Simulation summary

formula  symmetry  theory  ΔEf [eV/atom]
Rh  P63/mmc  r2SCAN  0.01
Nb16Co16AlGe12Si3  I-43m  r2SCAN  -0.51